Calculations on a recoiling Ge atom in SiGe in F-43m (bonded to 4 Si, 144-atom cell at 0 K, kicked along [0.32 -0.48 1], 26° from pointing at a bonded neighbour, on a line that passes 1.1 Å from the Si atom 2.2 Å ahead) with r2SCAN molecular dynamics (remark: not checked against measurements) yield an excess energy of the relaxed damaged cell over the undamaged cell following a recoil of 17.2 eV of 7.02 eV.

With HSE06 on r2SCAN geometries, we obtain for an O atom (bonded to 3 In and 1 Zn; 3.07 Å from the defect) at an O vacancy holding one H (charge +1; as H on metal; the missing O was bonded to 3 In and 1 Zn; nearest metals Zn at 1.9 Å, In at 2.2 Å, In at 2.6 Å, In at 2.7 Å and Zn at 2.7 Å) in non-crystalline In-Zn oxide of metal composition In:Zn = 1:1 (remark: such values missed their lab check; a learned potential made the glass) a C_Q(¹⁷O) of -2.86 MHz.

Calculations on a Ga atom (with a share of the trapped electrons; neighbours O at 1.81, 1.85 and 1.89 Å; nearest metal Zn at 2.59 Å; 1.56 Å from the defect) at an O vacancy (charge 0; the missing O was bonded to 1 In, 1 Ga and 1 Zn; nearest metals Ga at 1.6 Å, In at 1.8 Å, Zn at 1.9 Å, Zn at 3.1 Å and Zn at 3.1 Å) in amorphous InGaZnO4 of low density (5.53 g/cm³) with r2SCAN meta-GGA (remark: a learned potential made the glass; includes a lasting rearrangement of the glass) yield a sphere-projected s population difference for the same atom (defective minus defect-free) of 0.06.

With HSE06 hybrid DFT, we obtain for interstitial N2 in amorphous In-Zn-O (In:Zn = 1:2) (at a site beside a void where it rests at charge 0 as an N2 molecule, with N bonded to Zn at 2.07 Å, and N bonded to In at 2.62 Å, Fermi level at the conduction band minimum, against N2 gas) (remark: a learned potential made the glass; not checked against measurements; without dispersion; one site in one model) a defect formation energy E^f[X^q] for q = 0 of 1.49 eV.

Calculations on the reaction C4H9S* → C4H8 + S* + H* at a full inhibitor layer of butanethiol (bound by BuSH + OH* → C4H9S* + H2O; 3.1 per nm²) on amorphous Ta2O5 with 4.7 OH/nm² (slab cell with a surface area of 1.27 nm²) with optB88-vdW//r2SCAN+rVV10 (remark: r2SCAN+rVV10 missed its lab check on layers' densities and losses; one patch of a glass that a learned potential made; the slab has a lower form) yield an energy barrier of 1.84 eV, a ΔEr (products adsorbed on the surface) of 1.38 eV, an overall reaction energy to the desorbed, non-interacting products of 2.03 eV and an E_des of the gaseous product of 0.65 eV.

Calculations on the band of the Si-Si stretch of SiH3 bonded to Si (mixed with the motion of the slab's own bonds; 2 modes per cell) at the reacting site after the step Si2H6(g) → SiH3* + SiH3* (at the two atoms of one dimer (bare Si and bare Si)) on otherwise H-covered Si(001)-2×1 (2.4 nm² cell) with r2SCAN+rVV10 (remark: the product may have lower forms) yield an intensity-weighted ⟨ν̃_harm⟩ of 465 1/cm and a ν̃_harm with H replaced by ²H of 462 1/cm.

With transition-state theory on optB88-vdW//r2SCAN+rVV10, we obtain for MoO2Cl2 adsorbed on a full inhibitor layer of butanoic acid (bound by nPrCOOH + OH* → C4H7O2* + H2O; 3.4 per nm²) on amorphous SiO2 with 4.1 OH/nm² (in-plane cell area 1.45 nm², pressure of the gas 10 Pa) (remark: not checked against measurements; one patch of a glass that a learned potential made; the slab has a lower form; with estimated vibrations) a log10 of the equilibrium site occupancy (fraction of sites) by the intact molecule at 400 °C, neglecting reactions of -7.2.

Calculations on the aqueous conversion of [ScF2(H2O)4]⁺ (octahedral, singlet) to [ScF2(H2O)6]⁺ (dodecahedral, singlet) (reaction balanced with liquid water) with ωB97M-V/SMD//B3LYP-D4 with 12 explicit outer waters and a learned potential's vibrations (remark: not checked against measurements; unsure by about 10 kJ/mol) yield a standard free energy change ΔG° at 25 °C of 36.0 kJ/mol.